MnFeP4O12 (C2/c)
functional: r2SCAN+U
distance between the nearest phosphorus and oxygen atoms: 1.47 Å
distance between the nearest iron and oxygen atoms: 2.03 Å
distance between the nearest manganese and oxygen atoms: 2.09 Å

Y3GeOS (P21/m)
functional: r2SCAN
distance between the nearest yttrium and oxygen atoms: 2.23 Å
distance between the nearest yttrium and sulfur atoms: 2.78 Å
distance between the nearest yttrium and germanium atoms: 2.84 Å

MnKCl2F (P4/mmm)
functional: r2SCAN+U
distance between the nearest manganese and fluorine atoms: 2.04 Å
distance between the nearest manganese and chlorine atoms: 2.58 Å
distance between the nearest potassium and chlorine atoms: 3.29 Å

Hg3RuF6 (P-31m)
functional: r2SCAN
distance between the nearest ruthenium and fluorine atoms: 1.88 Å
distance between the nearest mercury and fluorine atoms: 2.94 Å
NN Hg–Hg separation: 2.95 Å

AlAg3La (I4mm)
functional: r2SCAN
distance between the nearest silver and aluminum atoms: 2.57 Å
distance between the nearest lanthanum and silver atoms: 3.31 Å

HfRbCs2OF5 (I4mm)
functional: r2SCAN
distance between the nearest hafnium and oxygen atoms: 1.87 Å
distance between the nearest hafnium and fluorine atoms: 2.05 Å
distance between the nearest rubidium and fluorine atoms: 2.68 Å
distance between the nearest cesium and fluorine atoms: 3.26 Å

PtRh4Y2B4 (Fmmm)
functional: r2SCAN
distance between the nearest rhodium and boron atoms: 2.09 Å
distance between the nearest platinum and boron atoms: 2.16 Å
distance between the nearest yttrium and boron atoms: 2.93 Å

L11 CuNi
functional: r2SCAN
NN Cu–Cu separation: 2.48 Å
NN Ni–Ni separation: 2.48 Å

Cs2SiPo3 (C2/m)
functional: r2SCAN+rVV10
distance between the nearest silicon and polonium atoms: 2.57 Å
distance between the nearest cesium and polonium atoms: 3.79 Å

Sn3P4 (R-3m)
functional: r2SCAN+rVV10
NN P–P separation: 2.15 Å
distance between the nearest tin and phosphorus atoms: 2.65 Å

SnIn2AgBa (I4mm)
functional: r2SCAN
distance between the nearest silver and tin atoms: 2.79 Å
distance between the nearest silver and indium atoms: 2.85 Å
distance between the nearest barium and tin atoms: 3.65 Å

Sc6ON5 (C2/m)
functional: r2SCAN
distance between the nearest scandium and nitrogen atoms: 2.20 Å
distance between the nearest scandium and oxygen atoms: 2.28 Å

MoO3Cl (P1)
functional: r2SCAN+rVV10
distance between the nearest molybdenum and oxygen atoms: 1.67 Å
NN Cl–Cl separation: 2.00 Å

Al4Pt3La2Si (P-4m2)
functional: r2SCAN
distance between the nearest platinum and aluminum atoms: 2.48 Å
distance between the nearest aluminum and silicon atoms: 2.56 Å
distance between the nearest lanthanum and aluminum atoms: 3.29 Å

ScHgTlBr6 (P312)
functional: r2SCAN+rVV10
distance between the nearest scandium and bromine atoms: 2.66 Å
distance between the nearest mercury and bromine atoms: 2.81 Å
distance between the nearest thallium and bromine atoms: 3.25 Å

Zn7Ni4Mn (P-1)
functional: r2SCAN
NN Zn–Zn separation: 2.46 Å
distance between the nearest nickel and zinc atoms: 2.48 Å
distance between the nearest manganese and nickel atoms: 2.54 Å